In4GaP3As2 in Cm by hybrid DFT (HSE06) → calculated widest gap near the Fermi level 0.956 eV, calculated gap between filled and empty levels 0.956 eV
ordered CdS0.25Se0.5Te0.25 in P3m1, #156, neutral v_Cd center (next to 3 S and 1 Se), 32-atom cell by DFT (PBE) → calculated widest gap near the Fermi level 0.670 eV, calculated gap between filled and empty levels 0.000 eV
In2Ga3AlAs6 in P1 by DFT (PBEsol) → calculated widest gap near the Fermi level 0.218 eV, calculated gap between filled and empty levels 0.218 eV
ScPb2TaO6 in Amm2, Cu substituting for Pb, 1 in 8 by r2SCANh (remark: doubtful) → calculated widest gap near the Fermi level 2.363 eV
BeCdHgSe3 in P3m1, #156 by hybrid DFT (HSE06) → calculated widest gap near the Fermi level 1.162 eV, calculated gap between filled and empty levels 1.162 eV
ordered SrZr0.5Ti0.5O3 in I4/m, #87 by DFT (LDA) → calculated widest gap near the Fermi level 2.667 eV, calculated gap between filled and empty levels 2.667 eV
YLuF6 in P2/m, #10, Zr_Y center, 1 in 4 by HSE06@PBE → calculated widest gap near the Fermi level 7.500 eV, calculated gap between filled and empty levels 1.917 eV, net spin moment of the cell 1 μB, largest spin moment on one atom 0.670 μB
In5BN6 in Cm, #8 by r2SCAN0+D4 → calculated widest gap near the Fermi level 1.530 eV, calculated gap between filled and empty levels 1.530 eV